First-principles data

When ZrTl2Br6 (C2/m) is calculated with MVS, the hole effective mass (harmonic mean over directions) is 1.715 m_e.

We ran DFT-r2SCAN on ordered Cs0.25Rb0.75O (C2) (remark: doubtful) and found that its hole effective mass (harmonic mean over directions) is 7.158 m_e.

We ran DFT-r2SCAN on HfK2Cl4Br2 (I4/m) (remark: doubtful) and found that its hole effective mass (harmonic mean over directions) is 2.175 m_e.

When MgZn2Ga2O6 (R3m) is calculated with PBEsol+U, the hole effective mass (harmonic mean over directions) is 1.932 m_e.

We ran DFT-r2SCAN on Au2HgSnSSe3 (Cm) and found that its hole effective mass (harmonic mean over directions) is 0.492 m_e.

When CdSrC2N4 (Cmcm) is calculated with DFT-r2SCAN, the hole effective mass (harmonic mean over directions) is 1.767 m_e and the ω_max(Γ) of the simulation cell is 2225 1/cm.

When CuLuOS (R-3m) is calculated with DFT-PBEsol, the hole effective mass (harmonic mean over directions) is 0.735 m_e, the G_VRH is 58.92 GPa, the Young's modulus (Voigt–Reuss–Hill average) is 153.7 GPa, the elastic stiffness constant C11 is 209.4 GPa and the elastic stiffness constant C12 is 106.3 GPa.

When ordered CdS0.25Se0.5Te0.25 (Amm2) is calculated with DFT-r2SCAN, the hole effective mass (harmonic mean over directions) is 0.243 m_e.

When ordered Mg0.375Cd0.625S0.625Te0.375 (P3m1) is calculated with DFT-r2SCAN, the hole effective mass (harmonic mean over directions) is 0.363 m_e.

We ran vdW-DF2 on TaCuAg2Te4 (P-42m) and found that its hole effective mass (harmonic mean over directions) is 0.758 m_e, its G_VRH is 8.95 GPa, its Young's modulus (Voigt–Reuss–Hill average) is 22.90 GPa, its elastic stiffness constant C11 is 30.82 GPa and its elastic stiffness constant C12 is 9.16 GPa.

When Cs3KH4 (Pm-3m) is calculated with DFT-r2SCAN, the hole effective mass (harmonic mean over directions) is 0.698 m_e and the ω_max(Γ) of the simulation cell is 556.1 1/cm.

When ordered Zn0.5Hg0.5S (P3m1) is calculated with mTASK, the hole effective mass (harmonic mean over directions) is 0.459 m_e.

When TiSrBaSeS3 (P21) is calculated with DFT-r2SCAN, the hole effective mass (harmonic mean over directions) is 1.187 m_e and the ω_max(Γ) of the simulation cell is 465.9 1/cm.

When Sn2GeSiO8 (Cmmm) is calculated with DFT (LDA), the hole effective mass (harmonic mean over directions) is 1.321 m_e.

When ordered In0.2Ga0.2Al0.6P (R3m) is calculated with DFT-PBEsol, the hole effective mass (harmonic mean over directions) is 0.327 m_e, the G_VRH is 43.49 GPa, the Young's modulus (Voigt–Reuss–Hill average) is 110.8 GPa, the elastic stiffness constant C11 is 146.7 GPa and the elastic stiffness constant C12 is 52.13 GPa.

When ordered Mg0.2Cd0.2Zn0.6Se (R3m) is calculated with DFT (LDA), the hole effective mass (harmonic mean over directions) is 0.288 m_e.

When HIrSSe (R3m) is calculated with vdW-DF2, the hole effective mass (harmonic mean over directions) is 1.272 m_e, the elastic stiffness constant C11 is 119.0 GPa, the elastic stiffness constant C12 is 38.57 GPa, the elastic stiffness constant C13 is 13.92 GPa and the elastic stiffness constant C33 is 46.57 GPa.

We ran DFT (LDA) on WLuN3 (P21/m) and found that its hole effective mass (harmonic mean over directions) is 0.680 m_e.

We ran DFT-PBEsol on BiCuRb2 (Cmcm) (remark: doubtful) and found that its hole effective mass (harmonic mean over directions) is 1.582 m_e.

We ran DFT-r2SCAN on lithium selenoindate (I41/amd) (remark: doubtful) and found that its hole effective mass (harmonic mean over directions) is 0.609 m_e.

When GdGeO (C2/m) is calculated with DFT-PBEsol (remark: doubtful), the hole effective mass (harmonic mean over directions) is 0.183 m_e.

We ran DFT-PBEsol on HgPb3Te4 (R3m) and found that its hole effective mass (harmonic mean over directions) is 0.402 m_e.

When LaLiTe2 (P3m1) is calculated with TM (remark: doubtful: the cell isn't fully relaxed), the hole effective mass (harmonic mean over directions) is 0.557 m_e.

We ran DFT-r2SCAN on InY3S6 (R3) and found that its hole effective mass (harmonic mean over directions) is 0.779 m_e.